[SevenNet-l3i5 (machine-learned potential)] NbRhIr2 (P4/mmm, No. 123): mean atomic volume = 15 Å³/atom
[DFT (PBEsol)] CoGa2 (P4/mmm, No. 123), +1% biaxial strain in the (110) plane: computed band gap E_g = 0.0 eV
[r2SCAN meta-GGA] Ag2Te2Se (C2/m, No. 12), +2.4% shear strain between [100] and [010]: electronic density of states near the Fermi level (within about 0.2 eV) = 0.535 states/eV per atom, elastic strain energy = 0.181 meV atom⁻¹, τ_shear = 0.105 GPa
[TASK] BaMgAlSn2 (I-4m2, No. 119), +2.25% shear strain between [001] and [100]: electronic density of states near the Fermi level (within about 0.2 eV) = 0.346 states/eV per atom